Calculated properties

Crystal & Symmetry & Case & Theory & Remark & κL (300 K, defect IFC perturbation only) [W/(m K)] \\
\hline
4H-SiC & P63mc & Ti on C's site, 4H polytype, hexagonal (h) C site, charge +2, Ti relaxed off the site, like an interstitial beside a vacancy, no free-carrier scattering, 1e20 defects/cm³, averaged over directions & PBEsol (partly with r2SCAN force constants) + T-matrix and Boltzmann transport & the same calculation in r2SCAN missed its lab check on dopants that give free carriers; the defect's scattering is probably a little low; from a small supercell, whose images affect the defect strongly & 159 \\